| crystal | space group | case | theory | remark | calculated band gap [eV] | experiment |
|---|---|---|---|---|---|---|
| Co₂WMnTi₈ | C2/m, monoclinic | +3% shear strain between [100] and [010] | hybrid DFT (HSE06) | - | 0.00 | - |
| WMoSn₂Pt₂S₁₂ | C2, monoclinic | - | hybrid DFT (HSE06) | - | 0.54 | - |
| InBSb₂ | P3m1, trigonal | - | HSE12s | - | 0.00 | - |
| Zn6S5Te | C2 | - | DFT (LDA) | - | 1.42 | - |
| C₂₆H₈Br₂F₁₄N₂O₄ | P1̄, triclinic | at 1 GPa | PBE0 | - | 3.23 | - |
| rock salt YN | Fm3̄m, cubic | - | revM06 | - | 2.74 | band gap = 1.5 eV |
| AlGaInSb₃ | Cm, monoclinic | +3% uniaxial strain along [001], other dimensions held | hybrid DFT (HSE06) | - | 0.76 | - |
| In6C3N2 | R-3m | - | mTASK | - | 0.00 | - |
| Hf2Pd2SiGe3 | Amm2 | - | hybrid DFT (HSE06) | - | 0.00 | - |
| GaAlFe₂Mn₄ | Pmmm, orthorhombic | - | LDA (VWN) | - | 0.00 | - |
| MgSnPbTe₃ | Imm2, orthorhombic | +1% biaxial strain in the (100) plane | hybrid DFT (HSE06) | - | 0.34 | - |
| L12 FePt3 | Pm-3m | +1.6% uniaxial strain along [111] | DFT (r2SCAN) | not the ground state | 0.00 | - |
| ZrHfS₂Se₂ | Cm, monoclinic | - | DFT (LDA) | - | 0.46 | - |
| BiAgBaS₃ | P2₁/m, monoclinic | - | DFT (r2SCAN) | - | 1.39 | - |
| TaY₃O₇ | Cmcm, orthorhombic | +6.75% shear strain between [001] and [100] | evGW0@r2SCAN | - | 5.59 | - |
| C3H12AlN | R3m | - | revPBE0 | - | 7.60 | - |
| InOsHf₂ | P4/mmm, tetragonal | - | hybrid DFT (HSE06) | - | 0.00 | - |
| KHTeO₃ | P1̄, triclinic | - | hybrid DFT (HSE06) | - | 4.55 | - |
| AuNaF₄ | P4/mmm, tetragonal | - | hybrid DFT (HSE06) | - | 0.00 | - |
| Sn₅SSe₈Te | P3m1, trigonal | on the lattice of Pt5SSe8Te | DFT (LDA) | - | 0.00 | - |
| Cu₃Y₃CdMg₂ | Amm2, orthorhombic | -0.75% biaxial strain in the (001) plane | hybrid DFT (HSE06) | - | 0.00 | - |
| PtLi₂H₆ | Fm3̄m, cubic | -1% uniaxial strain along [110] | TASK | - | 3.80 | - |
| cubic CuLaO₃ | - | - | PBEsol+SOC | - | 0.00 | - |
| AlMg₂Si₂ | Immm, orthorhombic | - | v2-sregTM | - | 0.00 | - |